Computed values

formula	space group	case	theory	remark	result	lab value
CaTi4S8	R-3m	-2% uniaxial strain along [11-20]	PBE	-	volume 21.1 Å³ per atom	-
B3Ta3N8	P-6, #174	-	r2SCAN	-	computed band gap 1.55 eV	-
SnNbGe2	P-4m2, #115	-	LDA	-	density of states N(E) averaged over approximately EF ± 0.2 eV 0.763 states/eV per atom; average Fermi velocity 3.518 10⁵ m/s	-
LiAgF4	P21/c, #14	+1.5% uniaxial strain along [100]	r2SCAN	doubtful	hole effective mass (harmonic mean over directions) 4.547 m_e	-
La2CoGa7	P-4m2, #115	-	PBE	-	total magnetic moment per atom 0.00 Bohr magnetons per atom	-
ZrTiAs2	P3m1, #156	P3m1 order with 23% unlike pairs	PBEsol	-	volume 18.4 Å³ per atom	-
Sc2MnGeTe5	P3m1, #156	-	rev-vdW-DF2	-	cell length a 4.120 angstrom; cell length c 16.95 angstrom; mass density 5.700 g/cm3; mean nearest-neighbor separation 2.881 angstrom	-
Eu2Zn5Al	Cmcm, #63	-	PBE+U	-	cell length a 4.589 angstrom; unit-cell parameter b 16.60 angstrom; cell length c 9.153 angstrom	-
hexagonal FeGe	P6/mmm	spins alternating (0001) planes	PBE	-	density of states N(E) averaged over approximately EF ± 0.4 eV 0.782 states/eV per atom; highest spin magnetic moment among all atomic sites 1.488 μ_B; ΔE relative to the FM-initialized calculation -10.73 meV per Fe atom	FeGe (hexagonal, P6/mmm): ordered moment = 1.67 μB (for Fe, 4.2 K)
ThO2	Fm-3m	+1.8% shear strain between [001] and [110]	r2SCAN	-	lowest Γ-point phonon frequency excluding acoustic modes (imaginary reported as negative) 263.4 1/cm	-
W3Ge2Si4	Fmm2, #42	-	PBEsol	-	computed band gap 0.00 eV	-
ReMoO6	Cmmm, #65	+1.5% biaxial strain in the (100) plane, other dimensions held	PBE	doubtful	density of states N(E) averaged over approximately EF ± 0.4 eV 0.228 states/eV per atom; strain-induced change in total energy 9.599 meV per atom	-
In3Ag5O4	C2/m, #12	at 5 GPa	PBE	-	volume 16.7 Å³ per atom	-
TaTiO4	Cmmm, #65	+1.5% biaxial strain in the (100) plane	WC	-	density of states N(E) averaged over approximately EF ± 0.2 eV 0.541 states/eV per atom; spin polarisation near the Fermi level 59.77 %; highest spin magnetic moment among all atomic sites 0.529 μ_B	-
TiO2	P6222, #180	-3% biaxial strain in the (11-20) plane	Buckingham (force field)	-	strain-induced change in total energy 6.505 meV per atom; mean in-plane normal stress in the tension-positive convention -1.538 GPa	-
PtPdSi2	P21/m, #11	-	PBEsol	-	cell length a 5.571 angstrom; unit-cell parameter b 3.534 angstrom; cell length c 5.986 angstrom; mass density 10.08 g/cm3; mean nearest-neighbor separation 2.428 angstrom; conventional-cell β 90.12 °	-
AlGaPAs	Pmc21	-	PBEsol	-	cell length a 3.923 angstrom; unit-cell parameter b 6.790 angstrom; cell length c 6.458 angstrom; mass density 3.912 g/cm3; mean nearest-neighbor separation 2.386 angstrom; minimum first-shell coordination distance d_min of As 2.438 angstrom	-
rhombohedral LaAlO3	R-3c, #167	-	PBE	-	mass density 6.373 g/cm3; mean nearest-neighbor separation 2.036 angstrom; cell length a 5.411 angstrom; cell length c 13.19 angstrom; mean bond length between the La site and its 3 nearest neighbours 2.493 angstrom	density = 6.51 g/cm³ (rhombohedral perovskite), a = 3.791 Å (perovskite, 298 K, pseudocubic)
Al4PAs3	P3m1	-	TPSS	-	CBM effective mass 0.35 m_e	-
GaAlO3	R-3	+0.8% biaxial strain in the (0001) plane	PBEsol+D3	-	volume 9.2 Å³ per atom	-
GeSi5N8	Pm, #6	-3.6% biaxial strain in the (100) plane, other dimensions held	r2SCAN	without LO-TO splitting	maximum zone-center phonon frequency (no LO-TO splitting) 1157 1/cm	-
Y2Ga5N7	R-3m, #166	-	LDA	-	volume 10.6 Å³ per atom	-
GeBi4Te7	P-3m1, #164	-	rev-vdW-DF2	-	volume 33.3 Å³ per atom	-
CaFe2S4	I41/amd, #141	at 9 GPa	revPBE	-	highest spin magnetic moment among all atomic sites 1.109 μ_B	-
ilmenite-type MgSnO3	R-3, #148	at 5 GPa	PBEsol	-	computed band gap 2.92 eV	MgSnO3 (phase not stated): optical gap = 3.38 eV (film, direct allowed, spray-deposited from 1:1 Mg:Sn solution, annealed at 500 C, Tauc plot)
Sb4SeS	P-3m1, #164	on the lattice of Bi4SeS	vdW-DF	doubtful	density of states N(E) averaged over approximately EF ± 0.4 eV 0.499 states/eV per atom	-
hcp Ru	P63/mmc	+1% biaxial strain in the (0001) plane	PBEsol	-	cell length a 2.719 angstrom; cell length c 4.221 angstrom; mass density 12.42 g/cm3; mean nearest-neighbor separation 2.630 angstrom; minimum first-shell coordination distance d_min of Ru 2.630 angstrom; longest Ru–neighbour distance in the first coordination sphere 2.719 angstrom	unstrained Ru (hcp, P63/mmc): density = 12.3 g/cm³ (293 K); unstrained Ru (hex, P63/mmc): a = 2.7 Å
TiHfO4	F-43m	+0.5% biaxial strain in the (001) plane	PBEsol+D3(BJ)+SOC	-	strain-induced change in total energy 0.240 meV per atom; mean in-plane normal stress in the tension-positive convention 0.279 GPa	-
Ag5NiSn2	Pm	-	PET-OMat-S (machine-learned potential)	without LO-TO splitting	maximum zone-center phonon frequency (no LO-TO splitting) 162 1/cm	-
PtNi3GeSi3	Pm, #6	-	LDA	-	density of states N(E) averaged over approximately EF ± 0.2 eV 0.331 states/eV per atom	-
TiNbAl6	Cmmm, #65	-1% uniaxial strain along [100]	PBE	without LO-TO splitting	maximum zone-center phonon frequency (no LO-TO splitting) 388 1/cm	-
HfZr3O8	C222, #21	-	PBE	-	computed minimum direct band gap 3.986 eV	-